We ran rev-vdW-DF2 on the elementary step (CH3)2NNH2* → CH3N(CH2)NH2* + H* on Cl-covered Mo(110) with 8.0 preadsorbed Cl atoms per nm² (surface cell area 1.12 nm²) (remark: the barrier may be too high, as the path starts above the reactants' lowest state) and found that its C–H distance in the transition state, breaking bond is 1.49 angstrom, its ν_imag of the transition state (magnitude, slab frozen) is 872 1/cm, its net Bader charge of the adsorbate at the transition state is -0.19 e and its ZPVE correction to the forward barrier height is -0.13 eV. We ran rev-vdW-DF2 on the reaction Sc(acac)3* → Sc(CH3C(O)CHC(CH2)O)(acac)2* + H* on Al/Sc-terminated Al3Sc(111) precovered with 2.5 CH3CH(CH2)CH3 per nm² (2.03 nm² cell, acac: acetylacetonate) and found that its C–H distance in the transition state, breaking bond is 1.65 angstrom, its ν_imag of the transition state (magnitude, slab frozen) is 1092 1/cm, its net Bader charge of the adsorbate at the transition state is -3.48 e and its ZPVE correction to the forward barrier height is -0.18 eV. We ran rev-vdW-DF2 on the reaction Rh(MeCp)(chd)* → Rh(cyclo[CH2CHCHCHCHCH])(MeCp)* + H* on Rh(111) precovered with 7.6 O per nm² (1.57 nm² cell, chd: 1,3-cyclohexadiene) (remark: the layer has a lower arrangement that the search missed; the layer rearranges into a higher form than its reference, and a lower one may exist; the search may have missed a lower arrangement of the layer) and found that its C–H distance in the transition state, breaking bond is 1.54 angstrom, its ν_imag of the transition state (magnitude, slab frozen) is 606 1/cm, its net Bader charge of the adsorbate at the transition state is 0.74 e and its ZPVE correction to the forward barrier height is -0.14 eV. When the TiSi2(131) surface step HCHO(ad) → HCO(ad) + H(ad) (Strukturbericht C54, Si/Ti-terminated, cell edges a < b < c) is calculated with rev-vdW-DF2, the C–H distance in the transition state, breaking bond is 1.71 angstrom, the ν_imag of the transition state (magnitude, slab frozen) is 914 1/cm, the net Bader charge of the adsorbate at the transition state is -1.57 e and the ZPVE correction to the forward barrier height is -0.16 eV. When the reaction CH3CH2CHCH2* → CH3CHCHCH2* + H* on Ir(100) is calculated with rev-vdW-DF2, the C–H distance in the transition state, breaking bond is 1.45 angstrom, the ν_imag of the transition state (magnitude, slab frozen) is 746 1/cm, the net Bader charge of the adsorbate at the transition state is -0.05 e and the ZPVE correction to the forward barrier height is -0.12 eV. When the reaction Co(iPr-amd)2* → Co(CH3CH(CH3)NC(CH2)NCH(CH3)CH3)(iPr-amd)* + H* on Si-terminated CoSi2(111) precovered with 4.0 I per nm² (1.49 nm² cell, iPr-amd: N,N'-diisopropylacetamidinate) is calculated with rev-vdW-DF2, the C–H distance in the transition state, breaking bond is 1.51 angstrom, the ν_imag of the transition state (magnitude, slab frozen) is 1288 1/cm, the net Bader charge of the adsorbate at the transition state is -0.15 e and the ZPVE correction to the forward barrier height is -0.15 eV. We ran rev-vdW-DF2 on 1,5-cyclooctadiene* → cyclo[CH2CH2CHCHCH2CHCHCH]* + H* over Pt(111) (cod: 1,5-cyclooctadiene) and found that its C–H distance in the transition state, breaking bond is 1.53 angstrom, its ν_imag of the transition state (magnitude, slab frozen) is 484 1/cm, its net Bader charge of the adsorbate at the transition state is 0.28 e and its ZPVE correction to the forward barrier height is -0.17 eV. We ran rev-vdW-DF2 on CH3CCH3* → CH3CCH2* + H* on Al/Cu-terminated θ-CuAl2(101) and found that its C–H distance in the transition state, breaking bond is 1.53 angstrom, its ν_imag of the transition state (magnitude, slab frozen) is 1008 1/cm, its net Bader charge of the adsorbate at the transition state is -1.03 e and its ZPVE correction to the forward barrier height is -0.14 eV. When the reaction CH2NH2* → CHNH2* + H* on Ni/Si-terminated NiSi(010) (axes b < a < c) is calculated with rev-vdW-DF2, the C–H distance in the transition state, breaking bond is 1.67 angstrom, the ν_imag of the transition state (magnitude, slab frozen) is 702 1/cm, the net Bader charge of the adsorbate at the transition state is -0.76 e and the ZPVE correction to the forward barrier height is -0.19 eV. We ran rev-vdW-DF2 on the reaction CoCp(CO)2* → Co(cyclo[CCHCHCHCH])(CO)2* + H* on Co/Si-terminated CoSi(100) precovered with 1.9 (Cp) per nm² (surface cell area 1.56 nm²) and found that its C–H distance in the transition state, breaking bond is 1.49 angstrom, its ν_imag of the transition state (magnitude, slab frozen) is 545 1/cm, its net Bader charge of the adsorbate at the transition state is -0.63 e and its ZPVE correction to the forward barrier height is -0.15 eV. When the reaction iPr-amd* → CH3CH(CH3)NC(CH3)NC(CH3)CH3* + H* on Al-terminated NiAl(100) (iPr-amd: N,N'-diisopropylacetamidinate) is calculated with rev-vdW-DF2, the C–H distance in the transition state, breaking bond is 1.61 angstrom, the ν_imag of the transition state (magnitude, slab frozen) is 601 1/cm, the net Bader charge of the adsorbate at the transition state is -2.46 e and the ZPVE correction to the forward barrier height is -0.21 eV.